crystal, symmetry, method, CBM effective mass [mₑ]
monoclinic Lu1 O7 Si2 Y1, C2, RPBE, 0.52